compound & case & method & remark & initial-state chemical shift of the hafnium 4f binding energy for one atom 3.8 Å from the centre of the defect, referenced to the perfect lattice [eV] \\
\hline
baddeleyite-type hafnium oxide & Be on the Hf site (Be_Hf), defect charge of -2 & r²SCAN & such values missed their lab check, which had only other elements; the frozen core may make Hf's shifts 10 to 20% too large & -0.56 \\